compound & symmetry & system & theory & electron work function [eV] \\
\hline
PdCo & P-6m2, #187 & (11-20) facet, d_slab = 6.6 Å & PBEsol & 4.69 \\